Relaxed structures from a DFT study of gaseous CoCp(PMe3); name: (cyclopentadienyl)(trimethylphosphine)cobalt

They can include metastable forms and fragments. An ion may have rearranged or come apart. Learned potentials proposed many of the starting structures.

The neutral form of CoCp(PMe3) (8 C, 1 Co, 14 H and 1 P atoms, triplet), relaxed in ωB97X-D3(BJ):
24
pbc="F F F"
Co -0.009 -0.052 1.196
C -1.913 -0.223 2.21
C -0.975 0.507 3.008
C -0.643 1.702 2.294
C -1.368 1.706 1.072
C -2.154 0.515 1.02
H -2.38 -1.171 2.48
H -0.631 0.237 4.007
H 0.032 2.486 2.639
H -1.339 2.49 0.315
H -2.832 0.227 0.217
C -0.167 0.251 -2.109
P 0.817 -0.504 -0.773
C 0.901 -2.248 -1.312
C 2.503 0.075 -1.179
H -1.2 -0.118 -2.045
H 0.248 0.018 -3.102
H -0.188 1.341 -1.965
H 1.261 -2.34 -2.349
H 1.576 -2.806 -0.646
H -0.1 -2.698 -1.235
H 2.561 1.161 -1.013
H 3.229 -0.41 -0.509
H 2.772 -0.147 -2.223

The cation of CoCp(PMe3) (8 C, 1 Co, 14 H and 1 P atoms, charge +1, quartet), relaxed in ωB97X-D3(BJ):
24
pbc="F F F"
Co -0.172 -0.174 1.135
C -1.697 -0.237 2.629
C -0.76 0.796 2.946
C -0.834 1.782 1.915
C -1.814 1.365 0.973
C -2.342 0.118 1.405
H -1.906 -1.121 3.233
H -0.129 0.841 3.834
H -0.248 2.7 1.866
H -2.099 1.901 0.067
H -3.115 -0.462 0.899
C 0.138 0.596 -2.193
P 0.843 -0.485 -0.926
C 0.671 -2.168 -1.575
C 2.621 -0.145 -0.932
H -0.937 0.392 -2.3
H 0.636 0.428 -3.16
H 0.268 1.647 -1.898
H 1.145 -2.242 -2.565
H 1.151 -2.885 -0.894
H -0.394 -2.427 -1.666
H 2.806 0.891 -0.612
H 3.138 -0.825 -0.239
H 3.031 -0.286 -1.944

The anion of CoCp(PMe3) (8 C, 1 Co, 14 H and 1 P atoms, charge -1, doublet), relaxed in ωB97X-D3(BJ):
24
pbc="F F F"
Co -0.402 0.467 0.727
C -0.197 0.444 2.934
C -1.33 1.208 2.507
C -2.263 0.296 1.919
C -1.722 -1.018 2.015
C -0.45 -0.927 2.641
H 0.689 0.833 3.438
H -1.481 2.278 2.66
H -3.243 0.552 1.51
H -2.193 -1.933 1.648
H 0.231 -1.759 2.834
C -0.276 0.679 -2.66
P 0.507 0.167 -1.052
C 0.867 -1.594 -1.537
C 2.201 0.843 -1.417
H -1.273 0.216 -2.727
H 0.323 0.389 -3.543
H -0.413 1.771 -2.653
H 1.367 -1.684 -2.518
H 1.503 -2.047 -0.76
H -0.083 -2.152 -1.558
H 2.162 1.941 -1.362
H 2.893 0.492 -0.636
H 2.584 0.538 -2.409

The neutral form of Co(PMe3) (3 C, 1 Co, 9 H and 1 P atoms, doublet), relaxed in ωB97X-D3(BJ):
14
pbc="F F F"
Co 1.908 -0.961 -1.84
C -1.318 -0.646 -0.753
P 0.423 -0.217 -0.412
C 0.341 1.596 -0.222
C 0.624 -0.773 1.314
H -1.424 -1.741 -0.777
H -1.995 -0.232 0.01
H -1.601 -0.256 -1.741
H 0.104 2.054 -1.194
H -0.421 1.893 0.515
H 1.323 1.973 0.099
H 0.572 -1.871 1.35
H 1.615 -0.469 1.681
H -0.152 -0.35 1.97

The cation of Co(PMe3) (3 C, 1 Co, 9 H and 1 P atoms, charge +1, triplet), relaxed in ωB97X-D3(BJ):
14
pbc="F F F"
Co -1.046 2.059 1.591
C 0.575 -0.92 1.269
P -0.207 0.406 0.316
C -1.453 -0.418 -0.709
C 1.065 0.969 -0.845
H 0.966 -1.693 0.59
H 1.406 -0.516 1.866
H -0.157 -1.378 1.949
H -1.927 0.309 -1.384
H -2.229 -0.866 -0.072
H -0.982 -1.21 -1.311
H 0.648 1.726 -1.524
H 1.434 0.119 -1.44
H 1.908 1.412 -0.296

The anion of Co(PMe3) (3 C, 1 Co, 9 H and 1 P atoms, charge -1, triplet), relaxed in ωB97X-D3(BJ):
14
pbc="F F F"
Co 1.942 -1.005 -1.908
C -1.318 -0.63 -0.742
P 0.445 -0.227 -0.432
C 0.339 1.591 -0.208
C 0.61 -0.77 1.314
H -1.429 -1.725 -0.774
H -1.994 -0.214 0.023
H -1.6 -0.24 -1.733
H 0.115 2.054 -1.182
H -0.428 1.89 0.526
H 1.323 1.965 0.116
H 0.564 -1.87 1.346
H 1.602 -0.47 1.685
H -0.171 -0.35 1.97
